tungstenite (tungsten disulfide) (P6_3/mmc) / r2SCAN+rVV10 / K_0: 61 GPa [observed: bulk modulus 61 GPa]
Nb8Pd (Fmmm) / PBEsol / K_0: 191 GPa
Zn5SeTe4 (I-4) / PBEsol / K_0: 53 GPa
Ba3OS2 (P-3m1), P3m1 site ordering, fraction of unlike pairs = 17% / PBEsol / K_0: 53 GPa
ZnAl2SiN4 (I-42m), at the lattice parameters of ZnAl2GeN4 / optPBE-vdW / K_0: 154 GPa
Cs2BaZn2S4 (C2/m), at the lattice parameters of Cs2BaZn2Se4 / PBEsol / K_0: 9 GPa
Ti4CrMoPt2 (P4/mmm) / PBEsol / K_0: 200 GPa
In5Al2N3P4 (R3m) / PET-OMAD-S (machine-learned potential) / K_0: 89 GPa
HfRuGe (P-6m2) / PBEsol / K_0: 190 GPa
TiCoAgAl (I-4m2) / EAM (force field) (remark: doubtful: the cell is unstable against strain in DFT) / K_0: 117 GPa
CaLiP (P6_3/mmc) / PET-OMat-S (machine-learned potential) / K_0: 50 GPa
Li2SiTe3 (Imm2) / HSE06 (remark: doubtful: the cell is unstable against strain in DFT) / K_0: 25 GPa